DFT results

Task: estimate the DFT (PBEsol) result for ordered Ta1.5Nb1.5Pt (R32, no. 155) (remark: doubtful: the average over energy may be far from the value at the Fermi level itself, and can even change the other way).
Answer: near-Fermi-level density of states (DOS, window half-width ≈ 0.2 eV) 1.177 states/eV per atom

Q: What does hybrid DFT (HSE06) give for ZrTaW8 (P-1, no. 2)?
A: The near-Fermi-level density of states (DOS, window half-width ≈ 0.2 eV) is 0.366 states/eV per atom.